Simulation summary

Task: estimate the ωB97M-V//ωB97X-D3(BJ) result for the gas-phase ion-pair formation e⁻ + ZrCl2(OMe)2 → ZrCl(OMe)2⁺ + Cl⁻ + e⁻ (remark: not checked against measurements).
Answer: thermochemical threshold at 0 K 7.99 eV

Q: What does PBEsol on HSE06 geometries give for Fe_i–Sn_Si in Si-I (charge +1, spin 3/2, about C2v symmetry, nucleus: Si with 4 Si at 2.34 to 2.36 Å, 4.55 Å from the atom with the most spin, mean of 4 alike)?
A: The Voronoi spin population of the atom is 0.013 electrons.

Q: What does optB88-vdW//rev-vdW-DF2 give for the elementary step *CH3 → *CH2 + *H on the Si/Ti-terminated (131) facet of TiSi2 (C54 structure, a < b < c) (remark: the same calculation in rev-vdW-DF2 missed its lab check)?
A: The E_a from the adsorbed reactant is 0.83 eV.

Task: estimate the harmonic transition-state theory on optB88-vdW//rev-vdW-DF2 result for the reaction Me-amd* → CH3NC(CH3)NCH2* + H* on Ru(10-15) (Me-amd: N,N'-dimethylacetamidinate) (remark: the same calculation in rev-vdW-DF2 missed its lab check on barriers).
Answer: base-10 logarithm of the forward reaction rate constant in s⁻¹ at 200 °C 6.3, base-10 logarithm of the forward reaction rate constant in s⁻¹ at 300 °C 7.5, base-10 logarithm of the forward reaction rate constant in s⁻¹ at 400 °C 8.3 and base-10 logarithm of the per-site reverse rate constant in s⁻¹ at 300 °C and unit coverages 5.5

Q: What does r2SCAN give for an O atom (bonded to 2 Ga and 1 Zn; 3.05 Å from the defect) at interstitial H (charge -1; as H on metal; nearest metals Zn at 1.7 Å, Zn at 1.8 Å, Zn at 3.5 Å, Ga at 3.6 Å and In at 3.7 Å) in underdense amorphous InGaZnO4 of density 5.24 g/cm³ (remark: not checked against measurements; a learned potential made the glass; usually not the lowest form at this charge; includes a lasting rearrangement of the glass; without the cell's charged background, about 0.2 eV higher per unit of positive charge; with the core hole its sign may differ)?
A: The initial-state O 1s core-level binding energy shift relative to the O average in the defect-free film is 0.07 eV and the initial-state oxygen 1s core-electron binding energy minus that of the same atom without the defect is 0.02 eV.

Q: What does LAK give for Mo5Ge3 in I4/mcm (r2SCAN structure)?
A: The average carrier speed at the Fermi level is 3.56 ×10⁵ m/s.

Task: estimate the r2SCAN with HSE06 band edges result for the point defect Cl_C in 3C-SiC (remark: an unsure finite-size correction).
Answer: ZPL energy for hole capture by the +2 charge state 1.45 eV, lattice relaxation energy for hole capture by the +2 charge state 0.15 eV, ⟨ħω⟩ (h⁺ capture, initial q = +2) 77 meV, Huang–Rhys factor S (lower bound, hole capture, q = +2) 1.9, classical barrier ΔE_b for non-radiative hole capture in the +2 charge state 2.93 eV and FWHM at 300 K of the luminescence from hole capture by a centre of charge +2 0.26 eV

Q: What does B2GP-PLYP-D3(BJ)//ωB97X-D3(BJ) give for the gas-phase dissociative ionization e⁻ + MoPhF5 → MoPhF4 + F⁺ + 2 e⁻ (remark: not checked against measurements)?
A: The thermochemical threshold at 0 K is 20.40 eV.

Q: What does HSE06 ΔSCF on r2SCAN geometries give for a vacancy of O next to a vacancy of Y in cubic Y2O3 in Ia-3 (charge -1, on the Y site with 6 O at 2.25 to 2.33 Å, atom: O with 3 Y at 2.12 to 2.21 Å, 2.6 Å from the defect) (remark: such values missed their lab check)?
A: The O 1s core-electron binding energy shift (ΔCEBE) relative to the pristine lattice is -1.15 eV.

Task: estimate the B2GP-PLYP-D3(BJ)//ωB97X-D3(BJ) result for gaseous NiS⁻ (doublet, anion of: nickel monosulfide) (remark: a ground state's spin is unsure; spin-contaminated; an electronic state is unsure).
Answer: electronic energy of the quartet relative to the doublet -0.09 eV

Q: What does r2SCAN ΔSCF give for a Hf atom (bonded to 6 O at 2.06 to 2.19 Å; 2.6 Å from the defect's centre; 2.9 Å into the monoclinic HfO2(010) from the electrode's outer plane) at interstitial H (2.2 Å into the monoclinic HfO2(010) from the electrode's outer plane) in a stack of O-enriched TiN(001)/monoclinic HfO2(010)/TiN(001) heterostructure (O excess of 3.7 nm⁻²) (remark: atoms' shifts narrowly missed their lab check; one small model of the interface; the shift's zero is unsure by a few tenths of an eV; the frozen core made Hf's shifts 21% too large in test molecules)?
A: The binding-energy shift of the Hf 4f photoelectron line from its mean position in defect-free m-HfO2(010) at 3–5.5 Å from the metal is 0.22 eV.

Task: estimate the PBEsol + Boltzmann transport with a constant relaxation time result for cubic lutetium thallium carbide (Lu3TlC) in Pm-3m, No. 221 (r2SCAN structure) (remark: the same calculation in r2SCAN missed its lab check on Hall coefficients for a constant mean free path; its Fermi surface is small, so slight doping could change this greatly).
Answer: ordinary low-field Hall coefficient R_H at 295 K (negative for electrons) -217 ×10⁻¹⁰ m³/C